DFT results

chalcopyrite ZnGeAs2, H interstitial, in the growth regime where the defect forms most readily by r²SCAN with HSE06 band edges -> formation energy with Fermi level at valence band top (charge +1) 1.26 eV, formation energy with Fermi level at valence band top (charge -1) 2.75 eV
tetragonal Mg3ZnO4 (space group P4/mmm), (110) facet, top layer Mg3ZnO4, then Mg3ZnO4, from the bulk band edges by DFT-r2SCAN -> ionization energy 4.68 eV
alpha-Zr, dilute solid solution of iridium by DFT-r2SCAN (remark: it replaces Zr) -> heat of solution from its element -0.48 eV, heat of solution at saturation 1.82 eV, change of volume -15.7 Å³ per solute atom, strongest binding with a neighbouring vacancy 0.46 eV
BaSi4O9 (space group P321), F on O's site, site 6g at 0.26 0.74 0.68, in the growth that favours it most by r²SCAN with HSE06 band edges -> formation energy with Fermi level at valence band top (charge +1) -2.74 eV, formation energy with Fermi level at valence band top (charge 0) 2.65 eV, formation energy with Fermi level at valence band top (charge -1) 7.39 eV